DFT results

According to transition-state theory on r²SCAN+rVV10, the reaction C4H11O3Si* + H* → C4H10 + H2O3Si* at a full inhibitor layer of butyltrihydroxysilane (bound by Si(nBu)(OH)3 + OH* → SiC4H11O3* + H2O; 4.2 per nm²) on amorphous HfO2 with 6.7 OH per nm² (1.19 nm² cell) (remark: this method missed its lab check on layers' densities and losses; a higher saddle may lie on the way; one patch of a glass that a learned potential made; other bonds change too; the loss may only thin the layer; with estimated vibrations) has a log10 of the net rate per site in s⁻¹, ignoring competing reactions (150 °C) of -21.4, a log10 of the net rate per site in s⁻¹, ignoring competing reactions (250 °C) of -14.8, a log10 of the net rate per site in s⁻¹, ignoring competing reactions (350 °C) of -10.3 and a log10 of the net rate per site in s⁻¹, ignoring competing reactions (450 °C) of -7.1.

According to transition-state theory on r²SCAN+rVV10, the reaction O-[C6H11]* + Hf(NMe2)4 → O-Hf(NMe2)3* + [C6H11]NMe2 (Hf(NMe2)4 = tetrakis(dimethylamido)hafnium) at a full inhibitor layer of 3-hexyne (bound by hexyne + H* → C6H11*; 3.1 per nm²) on TiN(111) + 1 ML O (next-layer N sites) + 1/3 ML H (on O) (lateral cell area 1.62 nm², under 10 Pa of gas) (remark: not checked against measurements; from a constrained structure, not a true saddle; other bonds change too; the final products' energy is unknown; with estimated vibrations) has a log10 of the net rate per site in s⁻¹, ignoring competing reactions (150 °C) of -70.7, a log10 of the net rate per site in s⁻¹, ignoring competing reactions (250 °C) of -58.3 and a log10 of the net rate per site in s⁻¹, ignoring competing reactions (350 °C) of -49.7.

At the transition-state theory on optB88-vdW//r²SCAN+rVV10 level, the reaction Ni(dmap)2 → C10H23N2NiO2* + H* (by C-H scission; Ni(dmap)2 = bis(1-dimethylamino-2-propoxo)nickel) on bare Ru(0001) (1.57 nm² cell, gas at 10 Pa) (remark: r2SCAN+rVV10 missed its lab check on sticking probabilities; its electronic state is in doubt; the adsorbed molecule has a nearly broken bond; with estimated vibrations) shows a log10 of the net rate per site in s⁻¹, ignoring competing reactions (150 °C) of 4.2, a log10 of the net rate per site in s⁻¹, ignoring competing reactions (250 °C) of 4.2, a log10 of the net rate per site in s⁻¹, ignoring competing reactions (350 °C) of 4.1 and a log10 of the net rate per site in s⁻¹, ignoring competing reactions (450 °C) of 4.1.

At the transition-state theory on rev-vdW-DF2//r²SCAN+rVV10 level, the reaction O-H* + Ru(EtCp)2 → O-Ru(EtCp)* + EtCpH (Ru(EtCp)2 = bis(ethylcyclopentadienyl)ruthenium) at a full inhibitor layer of phenylphosphonic acid (bound by PhPO3H2 + OH* → PC6H6O3* + H2O; 3.4 per nm²) on non-crystalline SiO2 with 4.1 surface OH groups per square nanometer (lateral cell area 1.45 nm², under 10 Pa of gas) (remark: not checked against measurements; a structure isn't fully relaxed; from a constrained structure, not a true saddle; one patch of a glass that a learned potential made; the final products' energy is unknown; the slab has a lower form; with estimated vibrations) shows a log10 of the net rate per site in s⁻¹, ignoring competing reactions (150 °C) of -118.1, a log10 of the net rate per site in s⁻¹, ignoring competing reactions (250 °C) of -96.2 and a log10 of the net rate per site in s⁻¹, ignoring competing reactions (350 °C) of -81.2.

According to transition-state theory on rev-vdW-DF2//r²SCAN+rVV10, the reaction [C7H5O2]* + HfCl4 → Cl* + [C7H5O2]HfCl3* at a full inhibitor layer of benzoic acid (bound by PhCOOH → C7H5O2* + ½ H2; 5.4 per nm²) on clean Cu(111) (lateral cell area 1.48 nm², under 10 Pa of gas) (remark: not checked against measurements; a chelated product may be lower; an inhibitor lifts off the surface, over an unknown barrier; from a constrained structure, not a true saddle; includes a rearrangement of the surface; the top may be a constrained point on the way into the layer; with estimated vibrations) has a log10 of the net rate per site in s⁻¹, ignoring competing reactions (150 °C) of -17.8, a log10 of the net rate per site in s⁻¹, ignoring competing reactions (250 °C) of -14.1 and a log10 of the net rate per site in s⁻¹, ignoring competing reactions (350 °C) of -11.6.

At the transition-state theory on optB88-vdW//r²SCAN+rVV10 level, the reaction Hf(NMe2)4 → Hf(NMe2)3* + NMe2* (Hf(NMe2)4 = tetrakis(dimethylamido)hafnium) at a full inhibitor layer of CF3C2H4SH (bound by CF3C2H4SH → C3H4SF3* + ½ H2; 6.1 per nm²), less one molecule per cell, on clean W(110) (lateral cell area 1.48 nm², under 10 Pa of gas) (remark: not checked against measurements; a surface atom is drawn up, over an unknown barrier; from a constrained structure, not a true saddle; the final products' energy is unknown; the reference layer relaxed to a lower form; with estimated vibrations) shows a log10 of the net rate per site in s⁻¹, ignoring competing reactions (150 °C) of -56.1, a log10 of the net rate per site in s⁻¹, ignoring competing reactions (250 °C) of -46.8 and a log10 of the net rate per site in s⁻¹, ignoring competing reactions (350 °C) of -40.4.